DFT results

According to r2SCAN+rVV10, monoclinic NdSiS<sub>3</sub> (P2<sub>1</sub>/c, No. 14) has a mean atomic volume of 22.2 Å^3/atom.